Computed values

FeBPO4(OH)2 (P3221, trigonal) | r2SCAN+U | shortest H–O distance 0.97 Å | shortest B–O distance 1.45 Å | shortest P–O distance 1.52 Å | shortest Fe–O distance 2.10 Å
Cs3In2Cl6 (I4/mmm) | r2SCAN+rVV10 | shortest In–Cl distance 2.69 Å | shortest Cs–Cl distance 3.38 Å
K2Na2IrO4 (P21/c, monoclinic) | DFT-r2SCAN | shortest Ir–O distance 1.91 Å | shortest Na–O distance 2.27 Å | shortest K–O distance 2.65 Å
YZnSi (P63/mmc) | DFT-r2SCAN | shortest Zn–Si distance 2.38 Å | shortest Y–Zn distance 3.03 Å | shortest Y–Si distance 3.06 Å
Sc8RuZn2 (C2/m, monoclinic) | DFT-r2SCAN | shortest Sc–Ru distance 2.66 Å | shortest Sc–Zn distance 2.67 Å
LaAuIn4 (Cmcm, orthorhombic) | DFT-r2SCAN | shortest Au–In distance 2.76 Å | shortest In–In distance 3.06 Å | shortest La–In distance 3.20 Å
Pb2NdAl3O8 (Pn-3m, cubic) | DFT-r2SCAN | shortest Al–O distance 1.74 Å | shortest Pb–O distance 2.32 Å | shortest Nd–O distance 2.35 Å
MgZrRuSn (F-43m) | DFT-r2SCAN | shortest Mg–Zr distance 2.85 Å | shortest Ru–Sn distance 2.85 Å | shortest Zr–Ru distance 2.85 Å
K3Pm3NpS8 (R-3m, rhombohedral) | r2SCAN+rVV10 | shortest Np–S distance 2.72 Å | shortest Pm–S distance 2.82 Å | shortest K–S distance 3.20 Å
Ba4Cd3Tl (I4/mmm, tetragonal) | DFT-r2SCAN | shortest Ba–Cd distance 3.67 Å | shortest Ba–Tl distance 3.67 Å
SrV2F6 (P-31m) | r2SCAN+U | shortest V–F distance 2.09 Å | shortest Sr–F distance 2.43 Å
Y2Ta2C3 (C2/m, monoclinic) | DFT-r2SCAN | shortest Ta–C distance 2.12 Å | shortest Y–C distance 2.50 Å
Sc4TaIr5 (P4/mmm) | DFT-r2SCAN | shortest Ta–Ir distance 2.73 Å | shortest Sc–Ir distance 2.76 Å
CeHf2N4 (Cmcm, orthorhombic) | DFT-r2SCAN | shortest Hf–N distance 2.17 Å | shortest Ce–N distance 2.27 Å
Fe2Co8Rh (C2/m) | DFT-r2SCAN | shortest Co–Co distance 2.46 Å | shortest Fe–Co distance 2.47 Å | shortest Co–Rh distance 2.54 Å
Ca2MgIn5 (I4/mmm) | DFT-r2SCAN | shortest Ca–In distance 3.29 Å | shortest In–In distance 3.29 Å | shortest Mg–In distance 3.29 Å